First-principles data

## Na3NbS2Se2 (Fmm2), Sb substituting for Se, 1 in 8
DD-RSH-CAM results
remark: doubtful
calculated largest energy gap near the Fermi level: 1.153 eV

## monoclinic RbAgZnSe<sub>2</sub> (C2/m, monoclinic), Mg<sub>Zn</sub>, 1-in-6 replacement
HSE06 results
calculated largest energy gap near the Fermi level: 2.520 eV
calculated gap between the highest occupied and lowest unoccupied levels: 2.520 eV